Computed values

formula  symmetry  system  method  remark  result  lab value
(310) V5SiC2 surface  No. 140  -  r2SCAN  -  work function 4.4 eV  -
Gd7CoSc8O16  R-3m  -  HSE06  the magnetic order is undecided  largest atomic moment 6.89 μB; magnetisation 0.22 T; lead of parallel spins over the best other order -4 meV per magnetic atom  -
(121) Mg4Hg surface  No. 87  -  r2SCAN  -  surface energy 0.6 J/m2  -
Cr3TiTe8  R-3m  (0001) surface  RPBE  -  adsorption energy of H by RPBE 0.74 eV; adsorption energy of Cl by RPBE 0.45 eV; adsorption energy of H less that of Cl by RPBE 0.28 eV  -
GaTi4N3  No. 194  -  PBEsol  -  formation energy -1.6 eV/atom  -
Cd3ClF5  No. 166  -  HSE06  -  calculated band gap 3.9 eV  -
CdAlSbTe  Pmn21  -  r2SCAN+rVV10  -  volume 32 Å³/atom  -
(20-21) Pd2SnTe surface  No. 187  -  r2SCAN+rVV10  -  surface energy 1.0 J/m2  -
Bi2In2Se5  No. 156  -  HSE06  -  calculated least direct gap 0.81 eV  -
Rh2O3(II)-type gallium oxide  -  -  HSE06  -  calculated least direct gap 4.49 eV; density 6.65 g/cm³; energy above competing phases 92 meV/atom  Ga2O3 (alpha, R-3c): density = 6.44 g/cm³; Ga2O3 (β, C2/m): smallest direct gap = 4.9 eV (ARPES)
Al2CTe  No. 122  Be_i  a hydrogen-like model (on r2SCAN's band mass)  a hydrogen-like estimate  defect's donor level, below the conduction-band bottom 0.03 eV; defect's deepest level, from the nearer band edge 0.10 eV  -
KZn4As2P  No. 123  -  HSE06  -  calculated band gap 0.7 eV  -
NiSn  No. 194  -  r2SCAN  -  bulk modulus 126 GPa  -
(-212) Sc3Zr4N8 surface  No. 2  -  r2SCAN  on (−212), next to N and Zr  barrier to splitting gaseous H2 in r2SCAN 0.288 eV; barrier to splitting adsorbed H2 in r2SCAN 0.42 eV; transition-state energy for splitting H2 in r2SCAN 0.29 eV; energy of H2's fragments side by side in r2SCAN -0.25 eV  -
(10-1) Ir4Si5 surface  No. 11  -  r2SCAN+rVV10  -  work function 4.7 eV  -
ZrNbTe4  No. 12  -  r2SCAN+rVV10  -  net magnetic moment 0.0 μB/atom  -